First-principles data

compound  symmetry  case  theory  remark  ΔEf [eV]
Zr3CN2  P-3m1  neutral N-on-C antisite, 24-atom cell, from the pure elements  PET-OMat-S (machine-learned potential)  -  -1.68
HfVN2  P3m1  neutral V vacancy, under +2.4% of biaxial strain in the (0001) plane, 36-atom cell, from the pure elements  PBEsol  -  2.39
TiTa2Nb2N5  I4/mmm  neutral N vacancy (next to 2 Ta and 4 Ti), 50-atom cell, from the pure elements  r²SCAN  doubtful: it includes the strain energy of another functional's geometry  2.43
ordered InP0.5Sb0.5  #160  neutral P-on-Sb antisite defect, 28-atom supercell, referenced to the pure elements  PBE  doubtful: it includes the strain energy of another functional's geometry  -0.73
InSb (indium antimonide)  #156  neutral In-on-Sb antisite defect, 36-atom host supercell, Sb-rich regime  r²SCAN  doubtful: it includes the strain energy of another functional's geometry  1.91
alumotantite (aluminum tantalate)  -  neutral O vacancy (next to 2 Al and 1 Ta), 48-atom supercell, referenced to the pure elements  r²SCAN  -  7.25
rhombohedral nickel selenide  -  neutral Se-on-Ni antisite defect, 30-atom host supercell, Se-rich regime  PET-OMat-S (machine-learned potential)  -  1.53
Ti4Co7Ge6  #229  neutral Co-on-Ti antisite defect, 34-atom supercell, referenced to the pure elements  PET-OMat-S (machine-learned potential)  -  2.32
BaIn2SiGe  #107  neutral Ba-on-In antisite defect, 25-atom supercell, referenced to the pure elements  PET-OMAD-S (machine-learned potential)  doubtful: it relaxed to a cell whose proportions differ from the given one's by over 8%  0.01
ordered AlP0.4As0.4Sb0.2  #44  neutral interstitial Sb, 30-atom supercell, referenced to the pure elements  PBEsol  -  3.37
ordered In0.5Ga0.5S0.5Te0.25Se0.25  #157  neutral S-on-In antisite defect (next to 1 In, 1 Se and 2 Te), 24-atom supercell, referenced to the pure elements  PET-OMat-S (machine-learned potential)  doubtful: it includes the strain energy of another functional's geometry  1.17
zinc-blende AlP  F-43m  neutral P vacancy, 54-atom cell, P-rich  PBE  -  4.13